Computed values

formula  symmetry  case  theory  remark  result
CNH_ads → NH_ads + C_ads on TiSi2(131) (C54 structure, Si/Ti termination, a < b < c)  -  -  harmonic transition-state theory on RPBE//rev-vdW-DF2  the surface itself rearranges  log10(k_rev/s⁻¹) at 300 °C, per site at unit coverages -3.6
clean rhodium (111) surface  -  HfCl4 adsorbed, 0.99 nm² of surface per supercell  r2SCAN+rVV10  r2SCAN+rVV10's magnetism here may be an artefact  minimum Hf(molecule)–Rh(surface) distance 2.47 Å; minimum Cl(molecule)–Rh(surface) distance 2.41 Å; adsorption-induced elongation of the molecule's longest-stretched Hf-Cl bond 9 %; Bader charge of the adsorbate -0.14 e
Zr at the coincidence interface of Cu(111) with N-terminated WC-type TaN(0001)  -  one solute atom per 0.66 nm², matched at 4:3 surface cells, rotated by 30°, TaN strained by -0.6% and -0.6%  r²SCAN  not checked against measurements; an idealized interface, with no sites tried inside the TaN; the two sides sheared, so it depends on the coverage  segregation energy at the most stable site, relative to a substitutional site in bulk Cu (negative = favorable segregation) -3.09 eV
Si(100)-(2×1):Br with one Br on each dimer atom  -  etch step (*Si)2(*SiBr)SiBr + Br2(g) → (*Si)2SiBr2 + *SiBr2 (Br2 breaking the Si-Si dimer bond), periodic surface cell, 1.18 nm² in area  RPBE//r2SCAN+rVV10  not checked against measurements  initial-state adsorption energy E_ads (negative values indicate binding) 0.12 eV
aqueous complexation reaction [Ni(H2O)6]2+ + CH4N2O = [Ni(CH4N2O)(H2O)5]2+ + H2O  -  ligand, in any protonation state: urea  PBE0-D3(BJ)/SMD//B3LYP-D4 with no outer waters  the same calculation in ωB97M-V/SMD missed its lab check; the method's mean absolute error on like measurements is 8.8 log units  log10 of the stability constant at 25 °C 1.5
wurtzite GaN with Li on 8.33% of the cation sites and P on 8.33% of the cation sites  -  stress-free, one quasi-random Ga40Li4P4N48 cell  r²SCAN  the same calculation in r2SCAN+rVV10 missed its lab check  high-frequency dielectric constant perpendicular to the c axis 5.37; ε∞,∥ 5.56
α-quartz SiO2  P3221  Y on Si's site, charge 0, spin 1/2, about C1 symmetry, nucleus: O with 1 Si at 1.67 Å and 1 Y at 2.59 Å, with the most spin  HSE06  -  p-orbital spin population in the atom's PAW sphere 0.711 electrons
fluorinated monoclinic HfO2(-111) surface at a F coverage of 18.3 nm⁻²  -  reaction HfH* + F* + SiH4(g) → HfH2* + SiH3F(g) at a top Hf atom (originally bonded to already come out onto the surface, 6.3 Å from its site, and has 6 F), after surface restructuring, in a cell of 1.31 nm²  HSE06-D3(BJ)//r2SCAN+rVV10  not checked against measurements; the surface has many rebuilt forms, and lower ones may exist; the surface is metastable, as it has a lower form  reaction energy for uptake of the ligand 0.87 eV
fluorine-modified α-Al2O3(0001) (10.2 O/nm² of the bare surface replaced, each by 2 F)  -  removal of one surface atom as AlF3(g), periodic surface cell, 1.37 nm² in area  RPBE//r2SCAN+rVV10  not checked against measurements; a rebuilt layer, which a real surface needn't reach; an upper bound  E_rem, lowest value among the sites found, any ligands sourced from the surface 1.17 eV
a single Cu adatom on bare WC(0001), ending in W  -  -  rev-vdW-DF2  the same calculation in r2SCAN+rVV10 missed its lab check on barriers  hopping diffusion barrier E_hop along the lowest-barrier direction 0.195 eV
clean (001) surface of C54-phase TiSi2 compared with an amorphous SiO2 surface bearing 4.1 OH/nm²  -  initial uptake of trichloro(cyclopentadienyl)hafnium with no inhibitor, at 10 Pa precursor  transition-state theory on r2SCAN+rVV10 (no better than guessing on published processes)  this method missed its lab check on sticking probabilities; first steps on ideal surfaces, not a film's selectivity; one patch of a glass that a learned potential made; the slab has a lower form; this approach missed its lab check on selectivity; uptake on SiO2 may be too low; uptake on TiSi2(001) may be too high  orders of magnitude in uptake-rate ratio, TiSi2(001) over SiO2, at 150 °C 1.2; orders of magnitude in uptake-rate ratio, TiSi2(001) over SiO2, at 250 °C 2.2; orders of magnitude in uptake-rate ratio, TiSi2(001) over SiO2, at 350 °C 2.8
C solute at the 52.2° asymmetric Σ75 (3 -4 0)/(2 -11 10) boundary in NiAl (CsCl structure)  -  lowest-energy configuration found, 4.88 solute atoms/nm²  r²SCAN  not checked against measurements; the solute changed the boundary's structure; a lower structure may exist  average ΔE_seg per solute relative to the lowest-energy bulk site in NiAl (negative values favor segregation) -2.00 eV